DFT results

1. (100)-oriented Sr3NaSb2H surface (Immm), 4.7 Å thick film: HSE06 ionization energy 2.81 eV